Y2CdSe4 in P3m1, no. 156, at 0.5 GPa | revTPSS | mean electron effective mass 0.79 m_e
Tl2InI3 in Cmmm, no. 65, at 3 GPa | LAK | mean electron effective mass 0.25 m_e
ZrSiO4 in Pmma, no. 51 | DFT-PBE | mean electron effective mass 0.99 m_e
H4NF in P63mc, -0.5% biaxial strain in the (0001) plane | DFT (r2SCAN) | mean electron effective mass 0.63 m_e
ZrTiO4 in Cmmm, no. 65, -1% biaxial strain in the (001) plane | DFT-PBEsol (remark: doubtful) | mean electron effective mass 0.94 m_e
CdZnW2O8 in P2, no. 3, +1.5% biaxial strain in the (100) plane | DFT-PBE (remark: doubtful) | mean electron effective mass 2.04 m_e
InGa2AlS6 in Cm, no. 8 | PBE+D3 | mean electron effective mass 0.17 m_e
SnGeC14 in P-4m2, no. 115 | DFT (LDA) (remark: doubtful) | mean electron effective mass 0.46 m_e